Computed values

Compound, Case, Theory, "Lattice thermal conductivity along the most conductive direction at 400 K (BTE, r2SCAN) [W/(m·K)]", "Isotope-pure κ_ph at T = 400 K, averaged over directions (BTE, r2SCAN) [W/(m·K)]", "τ_4ph⁻¹/τ_tot⁻¹ for heat-carrying modes (r2SCAN-BTE, T = 400 K) [%]", Phonon MFP at 50% of cumulative κ_L at 400 K from the Boltzmann transport equation with r2SCAN [nm]
rhombohedral AlLaO3, "temperature: 400, grain: 20", r²SCAN, 8.66, 7.74, 12, 2.8